Computed values

1. Sn3/H-Si(111), with one H on every top Si atom, most stable configuration found, no reaction with the surface: GGA-PBEsol (remark: the same calculation in r2SCAN+rVV10 missed its lab check; rests on an intact structure that is metastable against reacting with the surface; the program warned about an electronic state; a cluster changed between flat and heaped in this method) binding energy per atom against free atoms (positive if bound) 2.32 eV
2. 2-atom indium cluster on an unsupported MoS2 monolayer with one out of 16 upper-layer S atoms missing, most stable configuration found, no reaction with the surface: rev-vdW-DF2 (remark: the same calculation in r2SCAN+rVV10 missed its lab check; the flat form isn't level) binding energy per atom against free atoms (positive if bound) 2.25 eV